HSE06 gives Cu4Mg5S7 (P-3m1) a calculated VBM–CBM gap of 2.82 eV.

HSE06 predicts that LuInN2 (R-3m) has a calculated VBM–CBM gap of 2.54 eV.

r²SCAN+rVV10 gives AcBa2CuSe4 (Cmc21) a calculated VBM–CBM gap of 1.43 eV.

optB86b-vdW predicts that CdI2-type tin diselenide has a calculated VBM–CBM gap of 0.35 eV. In experiments on it, the band gap is 1.02 eV.

vdW-DF-cx predicts that Br6NaRhSn (R3) has a calculated VBM–CBM gap of 1.27 eV.

r²SCANh predicts that Mg2N2Zn (P63/mmc) has a calculated VBM–CBM gap of 1.38 eV.

r²SCAN+rVV10 gives As2CsV2 (I4/mmm) (spin-paired calculation) a calculated VBM–CBM gap of 0.00 eV.

HSE06 predicts that B2CaO6Pt (R-3) has a calculated VBM–CBM gap of 4.10 eV.

r²SCAN gives Mg2H3(BH4) (R-3m) a calculated VBM–CBM gap of 4.16 eV.

DD-r²SCANH with spin-orbit coupling gives KORb (R-3m) a calculated VBM–CBM gap of 4.30 eV.

r²SCAN+U+rVV10 predicts that Cl6FeMo (R3) has a calculated VBM–CBM gap of 1.67 eV.

r²SCAN predicts that MgBeTe2 (I-42d) has a calculated VBM–CBM gap of 2.58 eV.

r²SCAN0 gives GeO6Si2 (C2) a calculated VBM–CBM gap of 8.17 eV.

r²SCAN+rVV10 predicts that AgCoS2 (R-3m) has a calculated VBM–CBM gap of 0.58 eV.

r²SCAN predicts that AuF6Li2 (P42/mnm) has a calculated VBM–CBM gap of 1.18 eV.

PBE predicts that orthorhombic SnTi3 has a calculated VBM–CBM gap of 0.00 eV.

HSE06 predicts that Lu3YO6 (C2/m) has a calculated VBM–CBM gap of 5.59 eV.

PBE gives FeH6MnNa2 (P-3m1) a calculated VBM–CBM gap of 0.55 eV.

PBE gives Ta2CTe2 (P-3m1) a calculated VBM–CBM gap of 0.00 eV.

HSE06 gives As3K2 (Fmmm) a calculated VBM–CBM gap of 0.89 eV.

HSE06 predicts that SrI2 (strontium iodide) (Pnma) has a calculated VBM–CBM gap of 4.70 eV.

HSE06 gives CsLiO4Te (I-4) a calculated VBM–CBM gap of 5.00 eV.

r²SCAN+U gives TiF2 (titanium difluoride) (P42/mnm) a calculated VBM–CBM gap of 1.80 eV.

HSE06 gives BaCa2F6 (I4/mmm) a calculated VBM–CBM gap of 8.31 eV.